Computed values

formula & space group & case & functional & result \\
\hline
tetragonal Cu2GaAl3 & P-4m2 & - & DFT (PBEsol) & lowest optical-branch frequency at the BZ center (negative for an imaginary mode) 133.2 cm⁻¹; 300 K lattice-scattering resistivity in the basal plane 4.531 μΩ-cm; phonon-induced electrical resistivity in the c direction at room temperature 4.845 μΩ-cm; electron-phonon coupling constant λ 0.285; conduction-electron mean free path at room temperature 21.30 nm \\
monoclinic Ca2Cu4SeS3 & Cm & - & HISS & theoretical band gap 2.8 eV \\
orthorhombic Al3P2As & Imm2 & +1.6% (001) biaxial strain, out-of-plane dimension fixed & DD-r2SCANH & theoretical smallest direct gap 2.549 eV \\
BaPb2S3 & P-3m1 & - & vdW-DF-cx & theoretical band gap 1.2 eV \\
tetragonal LaCoP & I41md & - & DFT-LDA & density of electronic states g(E) within roughly 0.2 eV on either side of the Fermi level 0.969 states/eV per atom \\
monoclinic TaAu2 & P21/m & - & DFT (PBEsol) & cell volume per atom 17 Å³/atom \\
trigonal B3N2As & P3m1 & at the lattice parameters of B3N2P & r2SCAN meta-GGA & mean NN distance 1.601 Å; average As-site bond length (4 nearest neighbors) 1.894 Å \\
monoclinic TiAsTe & C2/m & - & BEEF-vdW & density of electronic states g(E) within roughly 0.4 eV on either side of the Fermi level 0.303 states/eV per atom \\